We ran r²SCAN+rVV10 on the band of the Sn-O stretch of OH bonded to Sn (the lower in wavenumber of 2 such; one mode per cell) at the reacting site before the step Sn-O-H* + HfCl4 → Sn-O-HfCl3* + HCl (earlier: SnCl4 binds at O-H and loses Cl as HCl, then H2O replaces the grafted group's Cl with OH, releasing HCl (three times)) on α-cristobalite SiO2(101) with 4.9 single silanols per nm² (1.6 nm² cell) and found that its mean internuclear distance r of the bonds taking part in the stretch is 1.988 Å and its k_∥ (Cartesian, interatomic, along the bond) is 15.7 eV/Å².